Calculated properties

* alpha-quartz SiO2 (space group P3221), C on O's site next to Ga on Si's site, in its lowest form at each charge: DD-r²SCAN (remark: the pair may not be bound; depends on the cell's size; not checked against measurements) pressure coefficient of ε(-1/-2) − E_V -135 meV/GPa, ∂(E_CBM − ε(-1/-2))/∂P 264 meV/GPa